DFT results

With r2SCAN meta-GGA, we obtain for the (010) face of orthorhombic ordered Ca2Ge0.5Si0.5 (space group Pmc21) (remark: on (010), with the saddle 0.18 eV below the gas) a barrier to splitting gaseous NH3 in r2SCAN of 0.00 eV. Calculations on the (112) surface of BaMg2AsN (space group Cmcm) with r2SCAN meta-GGA (remark: on (112), with the saddle 0.68 eV below the gas) yield a barrier to splitting gaseous NH3 in r2SCAN of 0.00 eV. Calculations on the (021) face of orthorhombic Ba9Na2O4Sn3 (space group Cmmm) with r2SCAN meta-GGA (remark: on (021), with the saddle 0.41 eV below the gas) yield a barrier to splitting gaseous NH3 in r2SCAN of 0.00 eV. Calculations on the (01-18) face of rhombohedral C2CaN2Zr3 (space group R-3m) with r2SCAN meta-GGA (remark: on (01−18), with the saddle 0.26 eV below the gas) yield a barrier to splitting gaseous NH3 in r2SCAN of 0.00 eV.